Relaxed structures from a DFT study of the gas-phase ligand exchange WO(CH3)2F2 + Al(CH3)3 → WO(CH3)3F + Al(CH3)2F

They can include metastable forms and fragments. Learned potentials proposed many of the starting structures.

A free molecule (2 C, 2 F, 6 H, 1 O and 1 W atoms, singlet), relaxed in ωB97X-D3(BJ):
12
pbc="F F F"
W 0.148 0.425 0.448
C -0.222 -1.554 1.124
H -1.078 -1.584 1.813
H -0.463 -2.159 0.231
H 0.668 -1.98 1.61
C 0.082 1.151 -1.547
H -0.682 1.934 -1.659
H 1.064 1.536 -1.861
H -0.187 0.296 -2.193
F 1.838 -0.209 -0.003
F -1.706 0.589 0.402
O 0.537 1.554 1.635

A free molecule (3 C, 1 F, 9 H, 1 O and 1 W atoms, singlet), relaxed in ωB97X-D3(BJ):
15
pbc="F F F"
W -0.037 -0.1 0.153
C 2.006 0.075 0.579
H 2.585 -0.044 -0.35
H 2.128 1.122 0.919
H 2.359 -0.608 1.361
C -1.333 1.467 0.658
H -0.87 2.43 0.395
H -2.209 1.321 -0.003
H -1.66 1.45 1.705
C -0.684 -1.574 -1.187
H -1.238 -1.102 -2.014
H 0.25 -1.996 -1.605
H -1.27 -2.374 -0.718
F 0.364 0.95 -1.439
O -0.39 -1.017 1.544

The products' complex (1 Al, 5 C, 2 F, 15 H, 1 O and 1 W atoms, singlet), relaxed in ωB97X-D3(BJ):
25
pbc="F F F"
W -0.456 -0.467 -1.472
C 1.252 0.678 -1.94
H 1.494 1.39 -1.139
H 0.962 1.218 -2.859
H 2.129 0.051 -2.15
C -2.197 0.613 -1.905
H -2.932 0.387 -1.113
H -1.951 1.686 -1.816
H -2.627 0.404 -2.893
F -0.742 0.732 0.339
F 1.149 -0.814 0.136
O -0.385 -1.305 -2.922
Al 0.64 0.297 1.431
C -0.932 -2.208 -0.38
H -0.177 -2.996 -0.502
H -1.063 -1.988 0.688
H -1.886 -2.546 -0.823
C 1.86 1.816 1.574
H 2.895 1.529 1.32
H 1.586 2.65 0.904
H 1.882 2.224 2.599
C -0.027 -0.683 2.981
H -1.042 -1.091 2.839
H -0.062 -0.041 3.878
H 0.63 -1.537 3.226

The products' complex (1 Al, 5 C, 2 F, 15 H, 1 O and 1 W atoms, singlet), relaxed in ωB97X-V:
25
pbc="F F F"
W -0.484 -0.46 -1.496
C 1.252 0.645 -1.977
H 1.516 1.35 -1.174
H 0.986 1.196 -2.899
H 2.114 -0.006 -2.184
C -2.213 0.663 -1.874
H -2.941 0.431 -1.074
H -1.947 1.73 -1.76
H -2.668 0.49 -2.859
F -0.738 0.714 0.35
F 1.122 -0.823 0.129
O -0.461 -1.262 -2.968
Al 0.65 0.285 1.448
C -0.955 -2.23 -0.443
H -0.185 -3.006 -0.564
H -1.098 -2.026 0.629
H -1.9 -2.583 -0.896
C 1.879 1.8 1.591
H 2.931 1.475 1.493
H 1.711 2.578 0.826
H 1.791 2.295 2.575
C 0.003 -0.671 3.022
H -0.711 -1.485 2.808
H -0.497 0.022 3.722
H 0.845 -1.122 3.578

An intermediate (1 Al, 5 C, 2 F, 15 H, 1 O and 1 W atoms, singlet), relaxed in ωB97X-V:
25
pbc="F F F"
W -0.532 0.924 1.656
C -1.257 -1.069 1.914
H -1.655 -1.53 1
H -0.561 -1.763 2.407
H -2.096 -0.87 2.612
C 0.853 2.263 0.735
H 0.492 3.222 1.161
H 1.903 2.133 1.032
H 0.781 2.311 -0.36
F -1.381 0.728 -0.417
F -2.089 1.935 1.731
O 0.147 1.036 3.187
Al -0.183 -0.308 -1.195
C -0.857 -2.092 -1.622
H -1.558 -2.023 -2.474
H -0.026 -2.739 -1.96
H -1.381 -2.632 -0.818
C 0.85 0.605 -2.58
H 1.251 1.6 -2.327
H 0.221 0.732 -3.48
H 1.707 -0.022 -2.89
C 1.055 -0.445 0.625
H 1.53 -0.393 1.621
H 0.93 -1.536 0.48
H 1.857 -0.069 -0.039

The reactants' complex (1 Al, 5 C, 2 F, 15 H, 1 O and 1 W atoms, singlet), relaxed in ωB97X-D3(BJ):
25
pbc="F F F"
W -0.907 -0.179 -1.361
C -2.04 -1.753 -0.551
H -2.703 -1.388 0.247
H -2.657 -2.12 -1.392
H -1.399 -2.56 -0.175
C -0.962 0.291 -3.407
H -1.36 1.304 -3.561
H 0.041 0.198 -3.849
H -1.639 -0.443 -3.879
F 0.323 -1.469 -1.845
F -2.5 0.763 -1.277
O 0.07 0.863 -0.407
Al 1.04 0.59 1.337
C 0.461 -1.267 1.732
H 0.733 -2.006 0.956
H 0.988 -1.591 2.648
H -0.615 -1.376 1.951
C 2.889 0.784 0.692
H 3.093 1.795 0.297
H 3.126 0.063 -0.11
H 3.619 0.606 1.502
C 0.225 2.004 2.435
H -0.871 1.892 2.518
H 0.622 1.989 3.466
H 0.422 3.012 2.033
